{"formula": "(2×1) Si(100) with one hydrogen atom chemisorbed on each atom of the surface dimers", "case": "etch step (*Si)2(*SiH)SiF + HF(g) + H2O(g) → (*Si)2SiF2 + *SiH2 + H2O(g) (HF breaking the Si-Si dimer bond, with H2O as the proton's relay; biaxially strained by +2%), 1.23 nm² supercell", "xc": "HSE06-D3(BJ)//r²SCAN+rVV10 with a ωB97M-V cluster correction", "remark": "not checked against measurements", "co-adsorption energy of the two reactant molecules (negative if bound) [eV]": -0.73, "energy of reaction for infinitely separated reactants and products [eV]": -1.66, "energy of the adsorbed products relative to the separated reactants [eV]": -1.87, "energy required to desorb the volatile reaction product [eV]": 0.21}